First-principles data

According to DFT-r2SCAN, MgInCr4Se8 (F-43m) (remark: metallic, and in good metals electrons carry most of the heat) has a bulk over shear modulus of 2.76, a longitudinal sound speed of 4.35 km/s, a transverse sound speed of 2.15 km/s, a mean sound speed of 2.42 km/s, a Debye temperature of 254 K and a minimum lattice thermal conductivity of 0.60 W/(m K).

At the r²SCAN+rVV10 level, Y8SiAs3Te4 (R-3m, no. 166) shows a resistivity times mean free path along worst axis of 34.8 ×10⁻¹⁶ Ω m².

According to r²SCAN+rVV10, SrLaAgTe3 (Cmcm, no. 63) (remark: elastically unstable) has a density of 6.08 g/cm³.

According to DFT-r2SCAN, CeHf2N4 (Cmcm) has a nearest neighbours (Hf–N) of 2.17 Å and a nearest neighbours (Ce–N) of 2.27 Å.

According to DFT-r2SCAN, AgAu5Ga2 (Immm, no. 71) has a formation energy of -0.07 eV per atom.

At the DFT-r2SCAN level, Nb2AuIn (I4/mmm, no. 139) shows a reflectance (450 nm) of 55 %, a reflectance (550 nm) of 53 %, a reflectance (633 nm) of 51 % and a reflectance (650 nm) of 51 %.

According to DFT-r2SCAN, Dy2Pd2In (P4/mbm, no. 127) has an interband ε2 (0.5 eV) of 73, an interband ε2 (0.75 eV) of 69, an interband ε2 (1 eV) of 37, an interband ε2 (1.25 eV) of 23, an interband ε2 (1.5 eV) of 16 and an interband ε2 (2 eV) of 14.

According to DFT-HSE06, SrCuZn2F8 (Cmmm, no. 65) has a computed least direct gap of 4.50 eV.

At the DFT-r2SCAN level, Hf2NbMo3 (R-3m, no. 166) shows a shear modulus of 68.9 GPa, a Young's modulus of 184 GPa, a Poisson ratio of 0.34, a density of 11.1 g/cm³, a hydrostatic bulk modulus of 192 GPa and a universal anisotropy index of 0.05.

At the r²SCAN+rVV10 level, LiCuIn2Te4 (I-4, no. 82) shows a field gradient Vzz (Li) of 0.00 ×10²¹ V/m², a field gradient Vzz (Cu) of 0.50 ×10²¹ V/m², a field gradient's asymmetry (Cu) of 0.00, a quadrupole coupling size (Cu) of 2.64 MHz, a highest NQR line (Cu) of 1.32 MHz and a field gradient Vzz (Te) of -33.1 ×10²¹ V/m².

At the DFT-r2SCAN level, CoNi4Zn (P4/mmm, no. 123) shows a colour CIELAB (L*) of 84, a colour CIELAB (a*) of 1, a colour CIELAB (b*) of 1 and a colour CIELAB (C*) of 2.

According to DFT-r2SCAN, SrPd3P (P4mm, no. 99) has an interband ε2 (0.5 eV) of 17, an interband ε2 (0.75 eV) of 13, an interband ε2 (1 eV) of 9.6, an interband ε2 (1.25 eV) of 17, an interband ε2 (1.5 eV) of 19 and an interband ε2 (2 eV) of 17.

At the r²SCAN+rVV10 level, K2YbCuCl6 (Fm-3m, no. 225) shows a nearest neighbours (Cu–Cl) of 2.45 Å, a nearest neighbours (Yb–Cl) of 2.60 Å and a nearest neighbours (K–Cl) of 3.57 Å.

At the DFT-r2SCAN level, HfTiIn2 (P4/mmm, no. 123) shows an absorption of a small sphere in water (400 to 700 nm) of 14 μm²/μm³ and an absorption of a small sphere in water (700 to 1350 nm) of 6.1 μm²/μm³.

At the r²SCAN+rVV10 level, C5H12CuIN2S (P-1, no. 2) shows a bulk modulus of 15 GPa.

According to r²SCAN+rVV10, KNa2MnS4 (I-42m, no. 121) has a formation energy of -0.99 eV per atom.

According to r²SCAN+rVV10, Mg2ScCl6 (P-1, no. 2) has a mean electron effective mass of 8.80 electron masses.

According to DFT-r2SCAN, YbB2 (P6/mmm) has a unscreened plasma energy of free electrons of 3.27 eV, a least unscreened plasma energy over polarisations of 3.10 eV, a lowest plasmon of 18.84 eV, a plasmonic quality −ε1/ε2 at 633 nm of 0.27, a sunlight absorbed by an opaque piece of 46 % and a daylight through a 10 nm film of 44 %.

According to DFT-r2SCAN, Y4Cu3Ga (Pmm2) has a mean Bader charge (Y) of 1.51 e, a mean Bader charge (Cu) of -1.49 e and a mean Bader charge (Ga) of -1.58 e.

At the r²SCAN+U+rVV10 level, AgFe2I6Cl2 (P-3, no. 147) shows a states at Fermi level with spin-orbit coupling of 0.46 per eV per atom.

At the DFT-r2SCAN level, Dy2Co12P7 (P-6, no. 174) shows a volume of 11.8 Å³ per atom.

At the DFT-r2SCAN level, Ti2IrPtCu2In2 (P-4m2) shows a mean Bader basin volume (Ti) of 10.1 Å³, a mean Bader basin volume (Ir) of 23.0 Å³, a mean Bader basin volume (Pt) of 22.9 Å³, a mean Bader basin volume (Cu) of 13.8 Å³ and a mean Bader basin volume (In) of 15.7 Å³.

At the DFT-r2SCAN level, Sr4ZnTi3O12 (Im-3m, no. 229) shows an interband ε2 (3 eV) of 0.19 and an interband ε2 (5 eV) of 5.1.

At the DFT-r2SCAN level, B2 HoHg shows a bulk modulus of 77 GPa.

At the DFT-r2SCAN level, Sc4Co3Cu (P4/mmm, no. 123) shows a net magnetic moment of 0.16 μB per atom.

According to r²SCAN+rVV10, NiIrSb6 (C2/m, no. 12) has a field gradient Vzz (Ni) of -1.87 ×10²¹ V/m², a field gradient's asymmetry (Ni) of 0.63, a quadrupole coupling size (Ni) of 7.32 MHz and a highest NQR line (Ni) of 3.90 MHz.

According to DFT-r2SCAN, Li3Mg5GeSb3 (R3m, no. 160) has a field gradient Vzz (Ge) of -3.21 ×10²¹ V/m², a field gradient's asymmetry (Ge) of 0.00, a quadrupole coupling size (Ge) of 15.2 MHz and a highest NQR line (Ge) of 2.53 MHz.

According to DFT-r2SCAN, Nb2Co2InBi (I-42d, no. 122) has an electrons per atom (filled shells, In 5p) of 2.4, a band centre from the valence band top (filled shells, In 5p) of -2.10 eV, an electrons per atom (filled shells, Bi 6s) of 1.5, a band centre from the valence band top (filled shells, Bi 6s) of -11.77 eV, an electrons per atom (filled shells, Bi 6p) of 3.5 and a band centre from the valence band top (filled shells, Bi 6p) of -3.59 eV.

At the DFT-r2SCAN level, Sn3AsP2 (I4/mmm, no. 139) shows a shear modulus of 46.8 GPa, a Young's modulus of 117 GPa, a Poisson ratio of 0.25, a density of 6.15 g/cm³, a hydrostatic bulk modulus of 78.0 GPa and a universal anisotropy index of 0.45.

According to r²SCAN+rVV10, KTl2CdBr5 (Cmc21) has an electrons per atom (filled shells, K 3p) of 6.0, a band centre from the valence band top (filled shells, K 3p) of -12.67 eV, an electrons per atom (filled shells, Tl 6s) of 1.9, a band centre from the valence band top (filled shells, Tl 6s) of -3.65 eV, an electrons per atom (filled shells, Tl 6p) of 0.8 and an electrons per atom (filled shells, Cd 4d) of 10.

At the r²SCAN shifted to the HSE06 gap level, K2SrPuF8 (I-4m2, no. 119) shows a refractive index at 589 nm (across c) of 1.49 and a refractive index at 589 nm (along c) of 1.50.

At the DFT-r2SCAN level, Sc6Rh5Zn (Immm, no. 71) shows a formation energy of -0.94 eV per atom.